Simulation summary

PBE gives Ga$_{2}$AsBi in P$\bar{4}$m2 (-1.5% isotropic strain within the (110) plane) a lowest optical phonon at the zone centre (negative if imaginary) of 44.04 cm⁻¹.